At the transition-state theory on optB88-vdW//r2SCAN+rVV10 level, trichloro(cyclopentadienyl)hafnium adsorbed on a full inhibitor layer of butanethiol (bound by BuSH + OH* → C4H9S* + H2O; 3.3 per nm²) on amorphous HfO2 surface bearing 6.7 OH groups per nm² (surface cell area 1.19 nm²) (remark: not checked against measurements; one patch of a glass that a learned potential made; with estimated vibrations) shows an activation energy of non-dissociative desorption at 250 °C (Arrhenius) of 1.47 eV, a log10 k_des (k_des in s⁻¹) for desorption of the intact molecule at 150 °C of 1.4, a log10 k_des (k_des in s⁻¹) for desorption of the intact molecule at 250 °C of 4.8 and a log10 k_des (k_des in s⁻¹) for desorption of the intact molecule at 350 °C of 7.0.